Computed values

According to optB88-vdW//rev-vdW-DF2, SiH2Br2 adsorbed on Mo/Si-terminated tetragonal MoSi2(110) (remark: the same calculation in rev-vdW-DF2 missed its lab check on binding energies; some starts fell apart, so it may be short-lived) has a Gibbs adsorption energy within the harmonic approximation at 200 °C and 10 Pa of -0.81 eV, a Gibbs adsorption energy within the harmonic approximation at 300 °C and 10 Pa of -0.56 eV and a Gibbs adsorption energy within the harmonic approximation at 400 °C and 10 Pa of -0.31 eV. According to HSE06 ΔSCF, a C atom (bonded to 1 N at 1.58 Å and 3 Si at 1.90 to 2.04 Å; bonded to the added N; 1.3 Å into the 4H-SiC from the interface at the Si face (0001) of 4H-SiC) at a Si dangling bond (backed by three C) with N in place of the Si (charge 0; 1.1 Å into the 4H-SiC from the interface at the Si face (0001) of 4H-SiC) in a stack of SiO2 on the polar faces of 4H-SiC (remark: atoms' shifts narrowly missed their lab check; one small model of the interface) has a ΔEB(C 1s) relative to the mean EB inside the 4H-SiC without the defect of 1.51 eV. At the r2SCAN on r2SCAN+rVV10 geometries level, a surface O atom (bonded to H and 2 Zn; 0.2 Å above the adsorbate-free surface's top heavy atom) beside intact adsorbed SiMe2(NMe2)2 on ZnO(0001) (wurtzite, hydroxylated, 5.6 bridging OH/nm²) (adsorption density 0.92 nm⁻²) (remark: the slab has an unscreened polarization field; a bond of the surface opens) shows a Bader effective charge of oxygen in the ground state of -1.28 e and a final-state Bader charge of O, including the core-hole charge of -0.85 e. At the RPBE//rev-vdW-DF2 level, CC(CF₃)O on Ir(100) (remark: the same calculation in rev-vdW-DF2 missed its lab check) shows a formation energy referenced to gas-phase CH₄, H₂O, HF and H₂ of 6.63 eV. According to PBEsol ΔSCF on r2SCAN+rVV10 geometries, a Hf atom (in C7H12HfNO; bonded to O, N and 5 C, and to 3 O of the surface) of the adsorbed product of the step O-Hf(C5H5)(NMe2)2* + H2O → O-Hf(C5H5)(NMe2)(OH)* + HNMe2 (earlier: HfCp(NMe2)3 binds at O-H and loses NMe2 as HNMe2) on hydroxyl-covered monoclinic HfO₂(001) with a bridging OH density of 7.6 × 10¹⁴ cm⁻² (adsorption density 0.95 nm⁻²) (remark: its lab check passed, but had no case like this; the product may have lower forms; less sure for a transition metal in a compound) has an EB(Hf 4f7/2) − EB(substrate Hf 4f7/2) of 0.19 eV. At the r2SCAN meta-GGA level, a Zn atom (bonded to 4 O; 3.02 Å from the defect) at interstitial H (charge -1; as H on metal; nearest metals Ga at 1.5 Å, Ga at 2.6 Å, Zn at 2.9 Å, Zn at 3.0 Å and Ga at 3.1 Å) in amorphous gallium zinc oxide with an atomic Ga:Zn ratio of 1:2 (remark: not checked against measurements; a learned potential made the glass; usually not the lowest form at this charge; includes a lasting rearrangement of the glass; without the cell's charged background, about 0.2 eV higher per unit of positive charge; with the core hole its sign may differ) shows a Zn 1s XPS binding energy shift (initial-state approximation) referenced to the mean of all Zn sites in the defect-free film of -0.48 eV and a Zn 1s binding energy shift in the initial-state approximation, relative to the same atom without the defect of -0.55 eV. At the r2SCAN+rVV10 level, Al,Cl-codoped monoclinic Hf₀.₅Zr₀.₅O₂ (P21/c) with Al on 6.25% of cation sites and Cl on 3.12% of anion sites (zero stress, one Hf₁₅Zr₁₅Al₂O₆₂Cl₂ special quasirandom structure (SQS)) shows an ECN(Al) of 5.1, an average first-shell bond length of Al of 1.914 Å, an ECN(Hf) of 6.5, an average first-shell bond length of Hf of 2.123 Å, an ECN(Zr) of 6.4 and an average first-shell bond length of Zr of 2.136 Å. At the LAK on r2SCAN geometries level, an O atom (bonded to 2 Ga and 2 Zn; 3.27 Å from the defect) at an O vacancy (charge 0; the missing O was bonded to 2 Ga and 1 Zn; nearest metals Ga at 1.6 Å, Ga at 1.9 Å, Zn at 2.6 Å, Ga at 3.0 Å and Ga at 3.1 Å) in amorphous In-Ga-Zn oxide (In:Ga:Zn = 1:2:1) (remark: such values missed their lab check; a learned potential made the glass) shows a ¹⁷O quadrupolar coupling constant C_Q of -2.73 MHz.